DFT results

Ba2Cr2OSe2F2 (space group I4/mmm) was studied in r²SCAN, where its net magnetic moment μ equals 0.0 Bohr magnetons per atom. ordered Zr0.5Ti0.5Pd (space group P21/m) was studied in r²SCAN, where its size of the Ti NMR quadrupolar coupling C_Q equals 7.23 MHz and its position of the highest-frequency peak in the titanium NQR spectrum equals 1.49 MHz. Within r²SCAN, Fe3Pd4 (space group C2/m) is found to have an iron 3d density of states at the Fermi energy per eV per iron atom of 0.61 and a palladium 4d density of states at the Fermi energy per eV per palladium atom of 0.24. Within r²SCAN, CrMnCo2 (space group P4/mmm) is found to have a ρλ product along the least favorable axis of 12.5 ×10⁻¹⁶ Ω m² and a current spin polarisation P of -36 %. TbRuAsO (space group P4/nmm) was studied in r²SCAN, where its As 4p electron count per atom (filled states) equals 3.5, its centroid of the occupied As 4p PDOS (E_F = 0) equals -4.04 eV, its O 2p electron count per atom (filled states) equals 4.9 and its centroid of the occupied O 2p PDOS (E_F = 0) equals -4.47 eV. Na3TlBi2Se6 (space group C2/m) was studied in r²SCAN+rVV10, where its average Bader charge of Na equals 0.85 e, its average Bader charge of Tl equals 0.87 e, its average Bader charge of Bi equals 1.19 e and its average Bader charge of Se equals -0.97 e. Ni6Ga2H (space group Fm-3m) was studied in r²SCAN, where its zz component of the Ni electric-field-gradient tensor in its principal axis system equals -1.12 ×10²¹ V/m², its asymmetry parameter of the electric field gradient at Ni equals 0.00, its size of the Ni NMR quadrupolar coupling C_Q equals 4.39 MHz, its position of the highest-frequency peak in the nickel NQR spectrum equals 2.20 MHz, its zz component of the Ga electric-field-gradient tensor in its principal axis system equals 0.00 ×10²¹ V/m² and its zz component of the H electric-field-gradient tensor in its principal axis system equals 0.00 ×10²¹ V/m². Within r²SCAN+rVV10, Y6Sb5Te (space group C2/m) is found to have an Y–Sb nearest-neighbor distance of 3.04 Å and an Y–Te nearest-neighbor distance of 3.13 Å. Within r²SCAN, Ti2ZnO (space group Cmcm) is found to have a log-log slope of magnetic moment versus volume of 3.73 and a bulk modulus of 156 GPa. La3ZnSi2 (space group Pnma) was studied in r²SCAN, where its bare plasma frequency ω_pl equals 1.28 eV, its √⟨v_F²⟩ equals 1.86 ×10⁵ m/s, its ρ_0 × λ equals 63.0 ×10⁻¹⁶ Ω m², its lowest Drude plasma frequency equals 0.88 eV, its plasma frequency along the direction where it is highest equals 1.44 eV and its ρ_0λ along the best axis equals 48.5 ×10⁻¹⁶ Ω m². LaAgTe2 (space group P21/c) was studied in r²SCAN+rVV10 shifted to the HSE06 gap, where its refractive index n for 589 nm light polarised at 13° to the c axis equals 3.51, its refractive index at 589 nm in a direction 38° from the a axis equals 3.61 and its refractive index at 589 nm for light polarized along b equals 4.04. Ca3MgSn2 (space group Ibam) was studied in r²SCAN, where its formation energy per atom equals -0.6 eV/atom.